DFT results

bare Cu(111) slab, one impact of a neutral 50 eV Ar atom, incident along the normal, on a line that passes 0.71 Å from Cu at the top and 1.90 Å from Cu at the top, slab at 0 K | PBEsol molecular dynamics (remark: not checked against measurements; one trajectory, not a mean) | kinetic energy E_k of Ar after scattering from the surface 4.12 eV | reflected Ar energy as a percentage of its incident energy 8.2 %
Si(100)-(2×1), with one F on each dimer atom, one impact of a neutral 15 eV Ar atom, incident along the normal, on a line that passes 1.31 Å from Si 2.5 Å below the top and 0.63 Å from Si 3.9 Å below the top, slab at 0 K | r²SCAN molecular dynamics (remark: not checked against measurements; one trajectory, not a mean) | kinetic energy E_k of Ar after scattering from the surface 3.07 eV | reflected Ar energy as a percentage of its incident energy 20.5 % | final polar angle of the scattered Ar atom relative to the surface normal 21 degrees | scattering angle θ of reflected argon (from the direction of incidence) 159 degrees